First-principles data

harmonic transition-state theory on r²SCAN+rVV10//rev-vdW-DF2 gives the splitting of cyclo[CH(SiI)CHCHCHCH] into cyclo[CH(Si)CHCHCHCH] and atomic iodine on silicon-terminated IrSi(011) (all species adsorbed, axes b < a < c) (remark: the same calculation in rev-vdW-DF2 missed its lab check on barriers) a log10 of the forward rate constant in s⁻¹ (200 °C) of 3.0, a log10 of the forward rate constant in s⁻¹ (300 °C) of 4.7, a log10 of the forward rate constant in s⁻¹ (400 °C) of 6.0 and a log10 of the backward rate constant in s⁻¹ (300 °C, per site at unit coverages) of 7.6.
DD-PBE0 on HSE06 geometries gives zinc at a substitutional site (Zn_Si) in diamond cubic Si (charge 0, spin 1, about C3v symmetry, nucleus: Zn with 4 Si at 2.34 to 2.45 Å, part of the defect and with the most spin) (remark: the ground state is unsure; sensitive to the k-mesh; the isotropic part lacks core polarization) an isotropic ⁶⁷Zn hyperfine coupling a of -12.6 MHz and an axial ⁶⁷Zn hyperfine coupling b (A∥ = a + 2b) of -4.42 MHz.
HSE06-D3(BJ)//r²SCAN+rVV10 gives the ligand transfer F* + SOCl2 → Cl* + SOFCl, which hands Cl to a top Si atom (originally bonded to 3 O and 1 F) on SiO2(101) (α-cristobalite) with 4.9 F nm⁻² (in-plane supercell area: 1.63 nm2) (remark: not checked against measurements) an adsorption energy before reaction (negative if bound) of -0.37 eV, a reaction energy (from the separated reactants to the separated products) of 0.40 eV, a reaction energy (from the separated reactants to the adsorbed products, before desorption) of 0.20 eV and a desorption energy of the gaseous product of 0.20 eV.
transition-state theory on rev-vdW-DF2//r²SCAN+rVV10 gives bis(cyclopentadienyl)ruthenium adsorbed on a full inhibitor layer of trimethoxy(propyl)silane (bound by Si(nPr)(OMe)3 → SiC6H15O3* + ½ H2; 1.9 per nm²), less one molecule per cell, on clean Ru(0001) (1.57 nm² periodic slab model) (remark: not checked against measurements; it binds more strongly between the inhibitors; rates may be too high at low temperature; with estimated vibrations) a Arrhenius activation energy of molecular desorption (250 °C) of 0.79 eV, a log10 of the rate constant of molecular desorption in s⁻¹ (150 °C) of 6.9, a log10 of the rate constant of molecular desorption in s⁻¹ (250 °C) of 8.7 and a log10 of the rate constant of molecular desorption in s⁻¹ (350 °C) of 9.9.
scalar-relativistic MP2 gives a single gas-phase pair of neutral Mn and As atoms (lowest potential curve found, separated-atom asymptote set to zero) (remark: not checked against measurements) an interaction energy (0.4 Å apart) of 2656.6 eV, an interaction energy (0.45 Å apart) of 1839.6 eV, an interaction energy (0.5 Å apart) of 1313.9 eV, an interaction energy (0.6 Å apart) of 732.3 eV, an interaction energy (0.7 Å apart) of 443.6 eV and an interaction energy (0.8 Å apart) of 275.0 eV.
r2SCAN gives a Zn atom (bonded to 4 O; 2.82 Å from the defect) at interstitial H (charge +1; as a hydroxyl; nearest metals Ga at 2.4 Å, Zn at 2.4 Å, Zn at 2.5 Å, Zn at 2.8 Å and Ga at 2.9 Å) in amorphous InGaZnO4 (remark: such values missed their lab check; a learned potential made the glass) a quadrupole coupling C_Q of ⁶⁷Zn of 23.9 MHz and a field-gradient asymmetry η of 0.05.
rev-vdW-DF2 gives the transition state for diffusion of H into the Ni/Si-terminated NiSi(010) surface (axes b < a < c, 1.7 H atoms/nm², between its most stable site on the surface and that up to 2.15 Å deep) a largest displacement of a host atom of 0.42 Å and a strain energy of the host lattice of 0.32 eV.
r2SCAN gives LiNbO3 [R3c] (LiNbO3 prototype, [10-11] tensile loading, all other stresses zero) (remark: past the first instability in r2SCAN) a distance between the Li-O neighbours that the load stretches most (at 9.4% tensile strain) of 2.507 Å.
r²SCAN on r²SCAN+rVV10 geometries predicts that one He atom in porous OSG (SiCOH) network of composition Si27C18O45H54 with three Si atoms for every two methyl groups (single-cell bottleneck, center-to-nearest-atom distance 2.62 Å in the pristine glass, closest approach 2.72 Å between He and H) (remark: not checked against measurements; the glass is a bond-switching model) has a barrier to permeation (highest point of the easiest path through the glass, relative to the free gas) of 0.01 eV and a barrier to diffusion (highest point of the easiest path through the glass, relative to the lowest site) of 0.01 eV.
LAK on r²SCAN geometries gives an O atom (bonded to 1 Ga and 3 Zn; 3.99 Å from the defect) at interstitial H (charge -1; as a hydroxyl; nearest metals Ga at 2.5 Å, Zn at 2.5 Å, Ga at 2.6 Å, In at 3.0 Å and Zn at 3.4 Å) in a-InGaZnO (In:Ga:Zn = 1:3:2) (remark: such values missed their lab check; a learned potential made the glass; metals trap two of the electrons, and in HSE06 such forms are almost never as stable as charge +1) a quadrupole coupling C_Q of ¹⁷O of -2.57 MHz.
RPBE predicts that TiSi2 [Fddd] (C54 phase, b < a < c, (011)[0-11] shear, all other stress components relaxed) (remark: the same calculation in r2SCAN missed its lab check) has an ideal shear strength (first peak of the true stress) of 18.6 GPa.
HSE06 on r²SCAN geometries gives an O atom (bonded to 4 In; 3.85 Å from the defect) at interstitial H (charge -1; as H on metal; nearest metals In at 1.8 Å, In at 2.0 Å, Ga at 2.8 Å, In at 3.0 Å and Ga at 3.1 Å) in amorphous indium-gallium oxide (3:1 In:Ga) (remark: such values missed their lab check; a learned potential made the glass; usually not the lowest form at this charge) a quadrupole coupling C_Q of ¹⁷O of 2.55 MHz.
r2SCAN predicts that a magnesium atom occupying a zirconium lattice site (Mg_Zr) in monoclinic ZrO2 [P2_1/c] (charge state -2) (remark: such values missed their lab check) has an initial-state O 1s binding-energy shift from the perfect crystal (one atom 2.0 Å from the defect's centre) of -0.83 eV, an initial-state O 1s binding-energy shift from the perfect crystal (one atom 2.1 Å from the defect's centre, the lower in value of 2 sorts there) of -0.86 eV, an initial-state O 1s binding-energy shift from the perfect crystal (one atom 2.1 Å from the defect's centre, the higher in value of 2 sorts there) of -0.77 eV, an initial-state O 1s binding-energy shift from the perfect crystal (one atom 2.2 Å from the defect's centre, the lower in value of 2 sorts there) of -0.81 eV, an initial-state O 1s binding-energy shift from the perfect crystal (one atom 2.2 Å from the defect's centre, the higher in value of 2 sorts there) of -0.75 eV and an initial-state O 1s binding-energy shift from the perfect crystal (one atom 2.3 Å from the defect's centre) of -0.60 eV.
vdW-DF2 predicts that SF4/Mo(110), clean surface (coverage 0.89 per nm², reacted: split into S (on Mo) and 4 × F (on Mo), 4 S-F bonds opened) (remark: the same calculation in r2SCAN+rVV10 missed its lab check; other products may be lower) has a reactive adsorption energy from the gas (negative if exothermic) of -11.52 eV.
transition-state theory on r²SCAN+rVV10 gives Mo(CO)6 adsorbed on a full inhibitor layer of butyl(dimethylamino)dimethylsilane (bound by SiMe2(nBu)(NMe2) → SiC8H20N* + ½ H2; 2.0 per nm²) on bare W(110) (1.48 nm² cell) (remark: not checked against measurements; it binds more strongly between the inhibitors; with estimated vibrations) a Arrhenius activation energy of molecular desorption (250 °C) of 0.46 eV, a log10 of the prefactor of molecular desorption in s⁻¹ (250 °C) of 16.4, a log10 of the rate constant of molecular desorption in s⁻¹ (150 °C) of 10.9, a log10 of the rate constant of molecular desorption in s⁻¹ (250 °C) of 12.0 and a log10 of the rate constant of molecular desorption in s⁻¹ (350 °C) of 12.7.
HSE06-D3//r²SCAN+rVV10 gives CH3F on a clean germanium (100) surface, p(2×2) reconstruction with asymmetric (buckled) dimers (intact molecule, surface coverage 0.78 nm^-2) (remark: the same calculation in r2SCAN+rVV10 missed its lab check) an adsorption energy (negative if bound) of -0.35 eV.
DLPNO-CCSD(T)/CBS//B3LYP-D4 plus ωB97M-V/SMD solvation predicts that the Si-Ge bond-breaking step in wet etching of SiGe (modeled by the SiH2F-GeH3 cluster) by liquid water (neat H₂O, associative path, 3 added explicit H₂O) (remark: this method missed its lab check) has a Gibbs energy of the reactant complex relative to the separated reactants (25 °C) of 25.5 kJ/mol, a Gibbs energy of the first intermediate relative to the separated reactants (adduct, 25 °C) of 83.9 kJ/mol, a Gibbs energy of the second transition state relative to the separated reactants (Si-Ge breaks, 25 °C) of 79.2 kJ/mol, a Gibbs energy of the second intermediate relative to the separated reactants (with the bond broken and a new group on the center, 25 °C) of 64.7 kJ/mol, a Gibbs energy of the third transition state relative to the separated reactants (2 H transfers, 25 °C) of 66.7 kJ/mol and a Gibbs energy of the product complex relative to the separated reactants (25 °C) of -73.8 kJ/mol.
ωB97M-V/C-PCM//B3LYP-D4 predicts that the aqueous cleavage of the Si-O bond of Si(OH)3-OSn(OH)3 (a cluster model of a silicate of Sn) by HF2⁻ (3 further explicit waters, etchant at 1 mol/L, associative path) (remark: this method missed its lab check; includes the metal's uptake of water; the metal may hold too few waters; forms with a further bridge, which can be much lower, were left out) has a Gibbs energy of the reactant complex relative to the separated reactants (25 °C) of -55.9 kJ/mol, a Gibbs energy of the first transition state relative to the separated reactants (Si-F forms, 25 °C) of -12.5 kJ/mol, a Gibbs energy of the first intermediate relative to the separated reactants (adduct, 25 °C) of -29.0 kJ/mol, a Gibbs energy of the second intermediate relative to the separated reactants (adduct, 25 °C) of -32.7 kJ/mol, a Gibbs energy of the third transition state relative to the separated reactants (3 H transfers, 25 °C) of -8.1 kJ/mol and a Gibbs energy of the third intermediate relative to the separated reactants (adduct, 25 °C) of -46.7 kJ/mol.
rev-vdW-DF2 predicts that CH2CH adsorbed on IrAl(110) exposing both Al and Ir atoms has a shortest bond from adsorbate C to surface Ir of 2.08 Å, a shortest bond from adsorbate C to surface Al of 2.30 Å, a longest C-H bond length within the adsorbate of 1.12 Å and a C-C bond length within the adsorbate of 1.44 Å.
r²SCAN with semicore states gives an O atom (bonded to 1 In and 2 Zn at 1.88 to 2.07 Å) in a-InGaZnO (In:Ga:Zn = 3:1:1) (melt-quench model no. 2, without defects) (remark: such values missed their lab check; a learned potential made the glass; the sign means little, as η is near 1) a quadrupole coupling C_Q of ¹⁷O of -5.12 MHz.
HSE06-D3(BJ)//r²SCAN+rVV10 gives the reaction O-H* + Hf(MeCp)2Me(OMe) → O-Hf(MeCp)2Me* + MeOH (Hf(MeCp)2Me(OMe) = methoxo(methyl)bis(methylcyclopentadienyl)hafnium) at a full inhibitor layer of butylphosphonic acid (bound by BuPO3H2 + OH* → PC4H10O3* + H2O; 3.3 per nm²) on a-HfO2 (6.7 OH/nm²) (1.19 nm² periodic slab model) (remark: not checked against measurements; a spectator ligand has slipped on or left its metal; one patch of a glass that a learned potential made) a reaction energy (from the separated reactants to the adsorbed products) of 2.25 eV and a reaction energy (from the separated reactants to the separated products) of 1.81 eV.
ωB97M-V//ωB97X-D3(BJ) gives the gas-phase dissociative ionization e⁻ + SiHF → SiF⁺ + H + 2 e⁻ (remark: not checked against measurements) a thermochemical threshold energy at 0 K of 10.34 eV.
rev-vdW-DF2 predicts that CH2CH adsorbate on the aluminum-terminated (001) face of θ-CuAl2 has a shortest bond from adsorbate C to surface Al of 2.00 Å, a C-H bond length within the adsorbate of 1.11 Å and a C-C bond length within the adsorbate of 1.54 Å.
B2GP-PLYP-D3(BJ)//ωB97X-D3(BJ) predicts that gaseous TiEt⁻ (triplet, anion of: ethyltitanium) (remark: the singlet is spin-contaminated, so the true gap is probably about twice this) has an electronic energy of the singlet relative to the triplet of 0.50 eV.